## gaseous GaF2
ωB97X-D3(BJ) results
molecular dipole moment: 2.49 D

## tetragonal (P42/nmc) ZrO2 doped with Si on 3.12% of the cation sites, plus uncompensated vacancies on 1.56% of the O sites, zero external stress, random alloy modelled by one Zr31SiO63 SQS
r2SCAN+rVV10 results
remark: not checked against measurements
BH: 194 GPa
GH: 69 GPa

## clean (0001) surface of cobalt, F atom (in F5Mo; bonded to Mo, and to Co of the surface; F-Mo 2.04 Å, F-surface Co 2.02 Å; one of 2 alike) of reacted MoF6 (split into F5Mo (on Co) and F (on Co)), surface concentration Γ = 1.19 nm⁻²
RPBE ΔSCF on r2SCAN+rVV10 geometries results
remark: its lab check passed, but had no case like this; other products may be lower
F 1s BE (vs. EF, one-point calibration to experiment): 683.55 eV

## isolated neutral Li–Re atom pair, head-on approach along the lowest potential curve found, at the stated c.m. energy
scalar-relativistic CCSD(T) results
remark: not checked against measurements; lacks spin-orbit coupling, which matters here
r_min(E = 1 eV): 1.866 Å
r_min(E = 3 eV): 1.621 Å
r_min(E = 10 eV): 1.252 Å
r_min(E = 30 eV): 0.993 Å
r_min(E = 100 eV): 0.741 Å

## C (space group Fd-3m), H_{i} defect, at the lowest point of the migration energy curve
GGA-PBEsol results
remark: the same calculation in r2SCAN missed its lab check
lowest diagonal component of the elastic dipole tensor in its principal axes, for charge state -1 and a Fermi level at the valence band edge (positive if it swells the crystal): 2.4 eV
intermediate principal component of the defect elastic dipole in charge state -1, Fermi energy at the valence-band maximum, positive for a defect that expands the host: 2.4 eV
most positive principal value of the elastic dipole tensor for charge state -1, Fermi level pinned at the VBM (positive for an expansive defect): 40.2 eV

## one Ne atom on free-standing monolayer h-BN with a four-atom hole (one N and its three neighbours) whose 6 rim atoms are replaced by O, at the transition state for passing through
r2SCAN+rVV10 results
strain energy of the sheet: 0.00 eV
net spin magnetic moment μs: 0.00 Bohr magnetons

## SiH4 on the 2×1 reconstructed Si(100) surface terminated by one F per dimer atom, associative (non-dissociative) adsorption at 0.85 nm⁻²
r2SCAN+rVV10 results
remark: not checked against measurements
adsorption energy, negative when adsorption is favourable: -0.24 eV

## amorphous MoO3 with an OH density of 4.1 nm⁻², as a model of native Mo oxide, MoCl5 adsorbed on a full inhibitor layer of butanethiol (bound by BuSH + OH* → C4H9S* + H2O; 4.1 per nm²), less one molecule per cell,, A = 1.46 nm² per cell
transition-state theory on rev-vdW-DF2//r2SCAN+rVV10 results
remark: not checked against measurements; one patch of a glass that a learned potential made; with estimated vibrations
molecular desorption activation energy from the local Arrhenius slope at 400 °C: 0.70 eV
250 °C rate constant for desorption as the intact molecule, as log10(k/s⁻¹): 11.0
400 °C rate constant for desorption as the intact molecule, as log10(k/s⁻¹): 12.5